EtSH adsorbed on θ-TaN(0001), with a full layer of NH in the places of the next N, adsorbed as the whole molecule, 1.12 per square nanometre by r²SCAN+rVV10 (remark: an idealized termination) -> net Bader charge on the adsorbate -0.02 e, work function change on adsorption 0.33 eV
anatase (titanium dioxide), silver incorporated on the titanium sublattice (Ag_Ti) by DD-RSH-CAM -> emission width at 300 K (electron capture at charge -1) 0.70 eV
gas-phase reaction e + CHFClI → CHFCl + I⁺ + 2e by ωB97M-V//ωB97X-D3(BJ) -> thermochemical threshold energy at 0 K 12.33 eV
amorphous indium gallium zinc oxide with an atomic ratio of In:Ga:Zn = 3:2:1, In atom (neighbours O at 2.03, 2.06, 2.14 and 2.17 Å; nearest metal In at 3.16 Å; 2.7 Å from the defect) at an O vacancy (charge +1; the missing O was bonded to 2 In, 1 Ga and 1 Zn; nearest metals Ga at 2.0 Å, Zn at 2.5 Å, In at 2.7 Å, In at 3.1 Å and In at 3.6 Å) by HSE06 on r²SCAN geometries (remark: a learned potential made the glass; it may ionize in a larger cell; this form is never the stable one in HSE06) -> net s spin on the atom (in its PAW sphere) 0.005 electrons, net p spin on the atom (in its PAW sphere) 0.003 electrons, net d spin on the atom (in its PAW sphere) 0.003 electrons
gas-phase dissociative electron attachment e⁻ + InMePh → InMe⁻ + Ph by PBE0-D3(BJ)//ωB97X-D3(BJ) (remark: not checked against measurements) -> thermochemical threshold energy at 0 K 1.31 eV
amorphous GeS2, reaction Ge-S + HF → Ge-F + H-S of one molecule with one Ge-S bond, at one 2.23 Å bond picked as typical, with the attacked Ge bonded to 4 S, and the leaving S to 2 Ge at an angle of 109° to the bond by PBE0-D3(BJ) on r²SCAN+rVV10 geometries (remark: the same calculation in r2SCAN+rVV10 missed its lab check on reaction energies; a learned potential made the glass) -> reaction energy (from the free gas and the empty glass, negative if favourable) 0.39 eV
Si(100)-(2×1), with one Cl on each dimer atom, Hf atom (bonded to 4 F, and to 2 Cl of the surface) of intact adsorbed HfF4, coverage 0.85 per nm² by HSE06 ΔSCF on r²SCAN+rVV10 geometries (remark: its lab check passed, but had no case like this; its calibration, in a metal, may not carry over; at best metastable, as a reacted form is lower; less sure, as electrons probably drifted into a level that the hole pulls down; less sure for a transition metal in a compound) -> core-level Hf 4f7/2 binding energy (from the vacuum level of the adsorbate-free surface, calibrated to one measured line) 23.02 eV
gas-phase reaction of Zr(NH2) with a free electron to produce Zr and the NH2⁻ anion by PBE0-D3(BJ)//ωB97X-D3(BJ) (remark: not checked against measurements; a ground state's spin is unsure; an atom's spin-orbit lowering may be too small) -> thermochemical threshold energy at 0 K 3.47 eV
reaction Ru(acac)2* + O* → Ru(acac)* + CH3C(O)2CHC(CH3)O* on Ru(0001), acac: acetylacetonate by r²SCAN+rVV10//rev-vdW-DF2 (remark: the same calculation in rev-vdW-DF2 missed its lab check; only an estimate, as no saddle converged) -> activation barrier from the separately adsorbed reactants 3.27 eV
Si0.5Ge0.5(100)-(2×1) slab whose dimer atoms each carry one H, reaction Si-H* + SiH2Cl2 → Si-SiH2Cl* + HCl (ligand exchange on a hydrogen-ended surface), surface cell area 1.22 nm² by r²SCAN+rVV10 (remark: one random arrangement of the alloy) -> H-Cl distance at the transition state (a bond that the reaction forms) 1.88 Å, Si-Si distance at the transition state (a bond that the reaction forms) 2.68 Å, Si-H distance at the transition state (a bond that the reaction breaks) 1.71 Å, Si-Cl distance at the transition state (a bond that the reaction breaks) 2.71 Å, lower bound on the transition state's imaginary frequency 484 cm-1
AlN(0001) with H2O on one quarter of the topmost Al atoms and OH on all the others, band of the O-H stretch of hydrogen-bonded OH bonded to Al (one mode per cell), 1.0 nm² supercell by GGA-PBEsol (remark: not checked against measurements; the slab has an unscreened polarization field) -> infrared intensity (per cell, field normal to the surface) 6.2 km/mol
β-Si3N4(0001) slab carrying 6.0 OH and 6.0 NH surface groups per nm², reaction O-H* + HfCp(OMe)3 → O-Hf(OMe)3* + CpH (HfCp(OMe)3 = (cyclopentadienyl)trimethoxohafnium), 1.50 nm² surface unit cell, gas-phase pressure of 10 Pa by transition-state theory on HSE06-D3(BJ)//r²SCAN+rVV10 (remark: r2SCAN+rVV10 missed its lab check on sticking probabilities; a higher saddle may lie on the way; the slab has a lower form; with estimated vibrations) -> log10 of the net rate per site in s⁻¹, ignoring competing reactions (150 °C) -3.8, log10 of the net rate per site in s⁻¹, ignoring competing reactions (250 °C) -4.0, log10 of the net rate per site in s⁻¹, ignoring competing reactions (350 °C) -4.1, log10 of the net rate per site in s⁻¹, ignoring competing reactions (450 °C) -4.2
SiHMe3 adsorbed on bare InP(110), adsorbed as the whole molecule, 0.68 per square nanometre by HSE06-D3//r²SCAN+rVV10 (remark: the same calculation in r2SCAN+rVV10 missed its lab check) -> adsorption energy (negative if bound) -0.83 eV
Ni(C4H3O6)(H2O)3⁻ (aq), octahedral, triplet, ligand bound by 1 alcohol O and 2 carboxyl O, protonated at alcohol O; ligand, in any protonation state: L-tartrate by B3LYP-D4/C-PCM with no outer waters -> bond length from Ni to the ligand's alcohol O 1.980 Å, shortest bond length from Ni to the ligand's carboxyl O 2.062 Å, longest bond length from Ni to the ligand's carboxyl O 2.083 Å, shortest bond length from Ni to water 2.133 Å, longest bond length from Ni to water 2.142 Å
HfF4(100) with one added HfF4 unit, reaction Hf(acac)3* + F* + Hacac(g) → Hf(acac)4* + HF(g) at the added Hf atom (originally bonded to 6 F), 1.52 nm² cell by rev-vdW-DF2//r²SCAN+rVV10 (remark: not checked against measurements; a state may be metastable; crowded by its periodic images) -> reaction energy of the ligand's uptake 0.68 eV
H3PO4-induced splitting of Y(OH)2(H2O)-OY(OH)2(H2O) (Y2O3 model cluster) at its Y–O bond under aqueous conditions, 3 additional explicit water molecules, 1 M etchant, pathway in which the metal first binds the incoming group by ωB97M-V/SMD//B3LYP-D4 (remark: this method missed its lab check; the change with temperature is unreliable; the metal has fewer neighbors than in many solids, so may react far more easily than its film; the metal may hold too few waters; ωB97M-V's barriers on metals are below measured ones; forms with a further bridge, which can be much lower, were left out) -> Gibbs energy barrier at 80 °C (largest rise from the reactants or any minimum reached first) 53.8 kJ/mol, log10 of the Eyring rate per bond in s⁻¹ (80 °C, 1 mol/L of etchant) 4.9, Gibbs energy barrier at 160 °C (largest rise from the reactants or any minimum reached first) 55.2 kJ/mol, log10 of the Eyring rate per bond in s⁻¹ (160 °C, 1 mol/L of etchant) 6.3